First-principles data

| Compound | Symmetry | Method | Electronic density of states near the Fermi level (within about 0.4 eV) [states/eV per atom] |
|---|---|---|---|
| tetragonal Ru2NiB2 | #127 | DFT (PBEsol) | 0.635 |